Simulation summary

r2SCAN with a full core hole predicts that an O atom (neighbours Ga at 1.88 Å (which has 4 O), Zn at 2.02 Å (3 O), Zn at 2.06 Å (5 O), In at 2.34 Å (3 O); 2.62 Å from the defect) at an O vacancy (charge 0; the missing O was bonded to 1 In, 1 Ga and 1 Zn; nearest metals In at 1.6 Å, Ga at 1.6 Å, Zn at 2.7 Å, Zn at 3.1 Å and Ga at 3.4 Å) in amorphous InGaZnO4 (1 eV broadening, energy scale calibrated to ZnO's measured peak) (remark: not checked against measurements; a learned potential made the glass) has a σ<sub>peak</sub> (O K-edge absorption, 1st of 2 peaks) of 1.28 Mb and a peak absorption cross section at the oxygen K edge (2nd peak out of 2) of 0.60 Mb.